Simulation summary

Calculations on tetragonal lanthanum tin niobium oxide LaSn2NbO6 (P4/mmm) with LAK (remark: doubtful: it includes the strain energy of another functional's geometry) yield a formation enthalpy of -1.94 eV/atom. With HSE06@PBE, we obtain for monoclinic tantalum niobium oxide TaNbO5 (P2/m) (-1.2% biaxial strain in the (001) plane) a computed Eg (direct) of 4.702 eV. Calculations on MgCd2ZnTe4 (I-4) with PBE yield a lowest ω_opt(Γ) (< 0 if imaginary) of 41.07 cm-1. With PET-MAD-S 1.6 (machine-learned potential), we obtain for orthorhombic tungsten titanium vanadium sulfide WTi2VS8 (Cmm2) (+1.2% biaxial strain in the (001) plane) a strain-induced change in total energy of 3.112 meV atom⁻¹ and an average in-plane normal stress (+ tensile, − compressive) of 2.172 GPa.